Calculated properties

Mg4Pt5Ti [P4/mmm] by PBEsol → wavenumber of the lowest-lying optical phonon at the Brillouin zone centre (negative if imaginary) 44.50 cm-1
BiMg4Pd5 [P4/mmm] by PBEsol → wavenumber of the lowest-lying optical phonon at the Brillouin zone centre (negative if imaginary) 46.25 cm-1
Pb5S3SeTe [Imm2] by MACE-MPA-0 (machine-learned potential) → wavenumber of the lowest-lying optical phonon at the Brillouin zone centre (negative if imaginary) -57.89 cm-1
BiLa3S2 [P-3m1] by PBEsol → wavenumber of the lowest-lying optical phonon at the Brillouin zone centre (negative if imaginary) 78.81 cm-1
BaMgO2 [Pnma] by rigid-ion Morse (force field) → wavenumber of the lowest-lying optical phonon at the Brillouin zone centre (negative if imaginary) 76.84 cm-1
ordered Cd0.75Zn0.25S0.25Te0.75 [R3m] by PBEsol → wavenumber of the lowest-lying optical phonon at the Brillouin zone centre (negative if imaginary) 24.41 cm-1
BiNiTe [P3m1] by SevenNet-l3i5 (machine-learned potential) → wavenumber of the lowest-lying optical phonon at the Brillouin zone centre (negative if imaginary) 72.00 cm-1
In3Ga2As4Sb [Cm] by PBEsol → wavenumber of the lowest-lying optical phonon at the Brillouin zone centre (negative if imaginary) 46.42 cm-1